VYOSe₂ (space group C2/m), under 2.5 GPa pressure | r2SCAN+D3(BJ) | density of states within about 0.2 eV of the Fermi level: 0.101 states/eV per atom | spin polarisation near the Fermi level: 80.82 % | largest spin moment on one atom: 1.907 μB
ordered GeS₀.₅Se₀.₅Te (space group P3m1), using the Hf₂SSeTe₂ cell parameters | HSE06 | density of states within about 0.2 eV of the Fermi level: 0.481 states/eV per atom
CoAlB (space group P4/nmm) | MS-PBEl | density of states within about 0.2 eV of the Fermi level: 0.353 states/eV per atom
AlGa2PBi2 (space group I-4m2) | r2SCAN | density of states within about 0.2 eV of the Fermi level: 0.018 states/eV per atom
Fe₄RuNb (space group F4̄3m) | AM05 | density of states within about 0.2 eV of the Fermi level: 1.399 states/eV per atom | spin polarisation near the Fermi level: -19.27 % | largest spin moment on one atom: 1.895 μB
iron palladium (FePd) (space group I4₁/amd), +1% (001) biaxial strain, out-of-plane dimension fixed | PBEsol | density of states within about 0.2 eV of the Fermi level: 1.053 states/eV per atom | mean Fermi velocity: 2.803 10⁵ m/s | spin polarisation near the Fermi level: -73.43 % | largest spin moment on one atom: 2.978 μB | energy relative to the unstrained cell: 3.433 meV/atom | mean in-plane stress, positive in tension: 4.007 GPa; vs experimental value: unstrained FePd (CuAu type, P4/mmm): ordered moment = 2.9 μB (for Fe, ordered state)
Zn₂Pd₃Hf (space group P4/mmm), using the NbPd₃Zn₂ cell parameters | PBEsol | density of states within about 0.2 eV of the Fermi level: 0.364 states/eV per atom | Drude plasma energy (mean over directions): 5.675 eV | Drude plasma energy (in the basal plane): 5.583 eV | Drude plasma energy (along c): 5.853 eV | resistivity times mean free path, ρλ (mean over directions): 11.42 10⁻¹⁶ Ω m² | resistivity times mean free path, ρλ (in the basal plane): 11.19 10⁻¹⁶ Ω m²
RhHf₂ (space group P3̄m1) | MS1 | density of states within about 0.2 eV of the Fermi level: 1.319 states/eV per atom
Zr2CuAs4 (space group P-4m2) | OFR2 | density of states within about 0.2 eV of the Fermi level: 0.233 states/eV per atom
In3BPSb3 (space group R3m), on the lattice of In3BAsSb3 | HSE06 | density of states within about 0.2 eV of the Fermi level: 0.043 states/eV per atom
Sn₂Ir₄Cu₃ (space group P3̄m1) | r2SCAN+SOC | density of states within about 0.2 eV of the Fermi level: 0.557 states/eV per atom
PdWTiHf (space group P4mm) | HISS+SOC | density of states within about 0.2 eV of the Fermi level: 0.529 states/eV per atom | mean Fermi velocity: 4.937 10⁵ m/s
ordered In₀.₅Al₀.₅Sb (space group P4/mmm) | HSE06 | density of states within about 0.2 eV of the Fermi level: 0.493 states/eV per atom
BiCu₂In (space group Pmmn) | PBEsol | density of states within about 0.2 eV of the Fermi level: 0.352 states/eV per atom
Pt2Ni2GeSi (space group P4mm) | r2SCAN-L | density of states within about 0.2 eV of the Fermi level: 0.138 states/eV per atom
In₂Cu₂PtPdZr₂ (space group P4̄m2) | HSE12s | density of states within about 0.2 eV of the Fermi level: 0.291 states/eV per atom
HgPdZr₄ (space group P4/mmm) | r2SCAN | density of states within about 0.2 eV of the Fermi level: 0.732 states/eV per atom
AlNiFeTi (space group F4̄3m) | LAK | density of states within about 0.2 eV of the Fermi level: 0.333 states/eV per atom | mean Fermi velocity: 3.902 10⁵ m/s | spin polarisation near the Fermi level: 96.28 % | largest spin moment on one atom: 1.262 μB
AuAsS₂ (space group Cm) | LDA | density of states within about 0.2 eV of the Fermi level: 0.109 states/eV per atom
AlCuNi₂ (space group P4/mmm) | r2SCAN | density of states within about 0.2 eV of the Fermi level: 0.259 states/eV per atom | mean Fermi velocity: 4.555 10⁵ m/s | Drude plasma energy (mean over directions): 4.054 eV | Drude plasma energy (in the basal plane): 3.495 eV | Drude plasma energy (along c): 4.987 eV | resistivity times mean free path, ρλ (mean over directions): 18.14 10⁻¹⁶ Ω m²
WRbCs₂Cl₆ (space group Fm3̄m) | r2SCAN | density of states within about 0.2 eV of the Fermi level: 1.429 states/eV per atom
Zr₃MgN (space group Pmmm) | r2SCAN | density of states within about 0.2 eV of the Fermi level: 0.500 states/eV per atom
GaBaGeF (space group P4/nmm) | SG4 | density of states within about 0.2 eV of the Fermi level: 0.097 states/eV per atom
WP2 (space group C2/m), +1.8% shear strain between [100] and [010] | r2SCAN | density of states within about 0.2 eV of the Fermi level: 0.268 states/eV per atom | Drude plasma energy (mean over directions): 2.888 eV | resistivity times mean free path, ρλ (mean over directions): 27.44 10⁻¹⁶ Ω m² | energy relative to the unstrained cell: 1.810 meV/atom | shear stress: 2.192 GPa
NbRuN2 (space group Pmc21) | PBEsol | density of states within about 0.2 eV of the Fermi level: 0.415 states/eV per atom | shear modulus (Hill average): 102.9 GPa | Young's modulus (Hill average): 241.5 GPa | Poisson's ratio (Hill average): 0.174 | longitudinal speed of sound in a polycrystal: 5.700 km/s | transverse speed of sound in a polycrystal: 3.580 km/s
Mo2Si (space group P-31m) | r2SCAN | density of states within about 0.2 eV of the Fermi level: 0.438 states/eV per atom
Nb₃HfCN₃ (space group Pm3̄m) | r2SCAN | density of states within about 0.2 eV of the Fermi level: 0.460 states/eV per atom | shear modulus (Hill average): 164.4 GPa | Young's modulus (Hill average): 419.8 GPa | elastic constant C11: 629.4 GPa | elastic constant C12: 154.4 GPa | elastic constant C44: 128.1 GPa
Ru₃TiB (space group Pm3̄m) | HSE06 | density of states within about 0.2 eV of the Fermi level: 0.261 states/eV per atom
MoZrSi₆ (space group P4/mmm) | HISS | density of states within about 0.2 eV of the Fermi level: 0.470 states/eV per atom | spin polarisation near the Fermi level: 0.69 % | largest spin moment on one atom: 0.788 μB
Y₃O (space group P6₃22) | r2SCAN+rVV10 | density of states within about 0.2 eV of the Fermi level: 1.196 states/eV per atom
HfSe (space group F4̄3m) | SCAN | density of states within about 0.2 eV of the Fermi level: 1.359 states/eV per atom | mean Fermi velocity: 2.994 10⁵ m/s
platinum monogermanide (PtGe) (space group C2/m), under 2 GPa pressure | LAK | density of states within about 0.2 eV of the Fermi level: 0.377 states/eV per atom